formula & symmetry & functional & computed direct gap E$_{g}$^dir [eV] \\
\hline
NpLaCl$_{6}$ & P$\bar{6}$ & HSE06 hybrid DFT & 3.92 \\